HSE12s gives Ga-site Si in Au₆Ba₂GaZn (space group R3̄m) (1 in 4) a density of states within about 0.4 eV of the Fermi level of 0.378 states/eV per atom.